Simulation summary

(101)-oriented α-cristobalite SiO2 with a single-silanol surface concentration of 4.9 × 10¹⁴ cm⁻², N atom (in C7H19HfN2O; bonded to 2 C and Hf; one of 2 alike) of the adsorbed product of the step O-Hf(NEtMe)3* + MeOH → O-Hf(NEtMe)2(OMe)* + HNEtMe (earlier: Hf(NEtMe)4 binds at O-H and loses NEtMe as HNEtMe), coverage 0.61 × 10¹⁴ cm⁻² by PBEsol ΔSCF on r2SCAN+rVV10 geometries (remark: its lab check passed, but had no case like this; the product may have lower forms) -> N 1s core-electron binding energy (CEBE) from the adsorbate-free substrate's vacuum level on a scale anchored to one measured line 402.80 eV
NH2/NH-terminated a-Si3N4 (4.3 NH2 nm⁻², 4.3 NH nm⁻²), surface N atom (bonded to 3 Si; 3.7 Å below the adsorbate-free surface's top heavy atom) beside intact adsorbed Hf(NMe2)4, coverage 0.86 × 10¹⁴ cm⁻² by PBEsol ΔSCF on r2SCAN+rVV10 geometries (remark: its lab check passed, but had no case like this; one small patch, and a learned potential made the glass; the surface is metastable, as it has a lower form; a bond of the surface opens) -> N 1s core-electron binding energy (CEBE) from the adsorbate-free substrate's vacuum level on a scale anchored to one measured line 401.33 eV, N 1s binding energy shift relative to the substrate peak 0.16 eV